DFT results

Y3MnAl3Ge2 (P-62m) | PBEsol | density 5.308 g/cm³ | mean distance to the nearest neighbour 2.712 Å | lattice constant a 6.890 Å | lattice constant c 4.170 Å | mean distance from Ge to its 9 nearest neighbours 2.871 Å
SiO2 (silicon dioxide) (C2/m) | r2SCAN | density 4.074 g/cm³ | mean distance to the nearest neighbour 1.769 Å | lattice constant a 12.88 Å | lattice constant b 2.674 Å | lattice constant c 4.271 Å | β of the conventional cell 92.45 ° [observed: SiO2 (amorphous, fused quartz): density = 2200 kg/m³ (298 K)]
Pb4STe2Se (I4/mmm) | HSE06 | density 7.894 g/cm³ | mean distance to the nearest neighbour 3.048 Å | lattice constant a 6.333 Å | lattice constant c 25.07 Å | mean distance from Te to its 6 nearest neighbours 3.195 Å | mean distance from Se to its 6 nearest neighbours 3.135 Å
Mg4Pd6SnPb (C2/m) | r2SCAN | density 8.781 g/cm³ | mean distance to the nearest neighbour 2.731 Å | lattice constant a 13.64 Å | lattice constant b 4.547 Å | lattice constant c 7.921 Å | β of the conventional cell 125.2 °
Mg2Cd3S2Te3 (I-4m2) | HSE06 | density 4.544 g/cm³ | mean distance to the nearest neighbour 2.680 Å | mean distance from S to its 4 nearest neighbours 2.591 Å
CsZnTlF4 (Fmm2) | HSE06 | density 6.011 g/cm³ | mean distance to the nearest neighbour 2.284 Å | mean distance from Zn to its 6 nearest neighbours 2.071 Å
Mn4RhAu3Sb4 (P-43m) | PBEsol | density 9.467 g/cm³ | mean distance to the nearest neighbour 2.656 Å | lattice constant a 6.263 Å | mean distance from Rh to its 8 nearest neighbours 2.632 Å | mean distance from Au to its 8 nearest neighbours 2.740 Å
Be4Fe3RuSi4 (Imm2) | r2SCAN | density 5.776 g/cm³ | mean distance to the nearest neighbour 2.319 Å | lattice constant a 4.023 Å | lattice constant b 8.044 Å | lattice constant c 7.410 Å | mean distance from Ru to its 10 nearest neighbours 2.405 Å
BaPb2SrO4 (Cmmm) | HSE06 | density 7.976 g/cm³ | mean distance to the nearest neighbour 2.598 Å | lattice constant a 7.486 Å | lattice constant b 10.49 Å | lattice constant c 3.731 Å | mean distance from Ba to its 6 nearest neighbours 2.694 Å
Cd2Zn4STe4Se (Cm) | HSE06 | density 5.409 g/cm³ | mean distance to the nearest neighbour 2.543 Å | lattice constant a 22.41 Å | lattice constant b 4.312 Å | lattice constant c 7.463 Å | β of the conventional cell 109.4 °
ordered Zn2Si0.5Ge0.5Se4 (I-4) | HSE06 | density 4.951 g/cm³ | mean distance to the nearest neighbour 2.363 Å | lattice constant a 8.825 Å | lattice constant c 8.560 Å | mean distance from Si to its 4 nearest neighbours 2.289 Å | mean distance from Ge to its 4 nearest neighbours 2.365 Å
Nb3PtS8 (P-3m1) | rVV10 | density 5.001 g/cm³ | mean distance to the nearest neighbour 2.492 Å | lattice constant a 6.961 Å | lattice constant c 5.779 Å | mean distance from Pt to its 6 nearest neighbours 2.482 Å | mean distance from Nb to its 6 nearest neighbours 2.504 Å